First-principles data

Calculations on the dissociation of adsorbed O$_{3}$ into adsorbed O$_{2}$ and O on CH$_{2}$CHCH$_{2}$-precovered Ir(211) (1.8 CH$_{2}$CHCH$_{2}$ per nm²) (1.09 nm² surface supercell) with optB88-vdW//rev-vdW-DF2 (remark: the same calculation in rev-vdW-DF2 missed its lab check on clean surfaces' barriers; no saddle, as the path falls straight to the products; the top lies below the separated reactants or products) yield an energy of the proposed path's top above the separately adsorbed products of 2.86 eV and an energy of the proposed path's top relative to the gas-phase reactant of -3.70 eV.

With r2SCAN+rVV10//rev-vdW-DF2, we obtain for the elementary step SiH$_{3}$CH$_{3}$* → SiH$_{2}$CH$_{3}$* + H* on CoSi$_{2}$(111) (Si termination) with CH$_{2}$CHCH$_{2}$ pre-adsorbed at 6.3 per nm² (1.12 nm² surface supercell) (remark: the same calculation in rev-vdW-DF2 missed its lab check on clean surfaces' barriers; the surface itself rearranges; the layer rearranges into a higher form than its reference, and a lower one may exist; the search may have missed a lower arrangement of the layer; no saddle was found on the path) an energy of the proposed path's top above the separately adsorbed products of 1.81 eV.

Calculations on the reaction Al(CH$_{3}$)$_{3}$* → Al(CH$_{3}$)$_{2}$* + CH$_{3}$* on Al/Co-terminated CoAl(110) precovered with 3.3 PF$_{3}$ per nm² (0.91 nm² surface supercell) with r2SCAN+rVV10//rev-vdW-DF2 (remark: the same calculation in rev-vdW-DF2 missed its lab check on clean surfaces' barriers; an adsorbed state may be short-lived; the energy of spin polarization is rev-vdW-DF2's; no saddle, as the path falls straight to the products; the slab's lower magnetic state isn't used; DFT didn't follow the whole path) yield an energy of the proposed path's top above the separately adsorbed products of 1.35 eV.